hybrid DFT (HSE06) run on MoRu2Co (P-6m2) (remark: doubtful: the run may have ended in a false, metastable or unconverged electronic or spin state) finished: largest atomic spin magnetic moment = 2.238 μB
r2SCAN+D3(BJ)-ATM run on RbCaBrI2 (P2_1/m), Te substituting for Br (Te_Br), 1/6 substitution (remark: doubtful: the result may have an error that comes from the set-up or the analysis) finished: largest atomic spin magnetic moment = 0.616 μB
HSE03 run on NiGaO3(001) slab (R-3), film thickness 8.8 Å finished: largest atomic spin magnetic moment = 1.708 μB
DFT-PBEsol run on scandium aluminate perovskite, C substituting for O (C_O) (site 1 of 2), 8.33% C doping (remark: doubtful: two programs disagree under PBEsol) finished: largest atomic spin magnetic moment = 0.997 μB